DFT results

formula & space group & system & method & result \\
\hline
orthorhombic RbCuHfSe$_{3}$ & Cmcm, No. 63 & temperature: 300 & r2SCAN & largest eigenvalue of κ$_{lat}$ (r2SCAN, phonon BTE, T = 300 K) 2.25 W m⁻¹ K⁻¹; isotopically pure average lattice thermal conductivity at room temperature (r2SCAN, BTE) 1.55 W m⁻¹ K⁻¹; four-phonon contribution to the total scattering rate of heat-carrying phonons at room temperature (BTE, r2SCAN) 17.6 %; phonon mean free path at which the normalized cumulative κ$_{L}$ reaches 0.5 (BTE with r2SCAN, T = 300 K) 11.6 nm; aa component of the lattice thermal conductivity tensor at room temperature (BTE with r2SCAN force constants) 2.25 W m⁻¹ K⁻¹; lattice thermal cond. κ$_{latt}$ ∥ b (T = 300 K, r2SCAN, Boltzmann eq.) 0.53 W m⁻¹ K⁻¹ \\
monoclinic In$_{3}$AsS$_{3}$ & Cm, No. 8 & - & r2SCAN+rVV10 & largest eigenvalue of κ$_{lat}$ (r2SCAN, phonon BTE, T = 300 K) 3.62 W m⁻¹ K⁻¹ \\